Computed values

Compound; Symmetry; System; Functional; c-axis phonon thermal conductivity κph at T = 800 K (Boltzmann transport equation, r²SCAN meta-GGA) [W/mK]
MgAl2SiP4; I-42m; temperature: 800; r2SCAN+rVV10; 13.12